Simulation summary

CHGNet 0.3.0+D3(BJ) (machine-learned potential) run on NaCuO (space group I4/mmm), -3% uniaxial strain along [100] finished: strain energy per atom = 1.835 meV per atom, tension-positive uniaxial stress = -1.343 GPa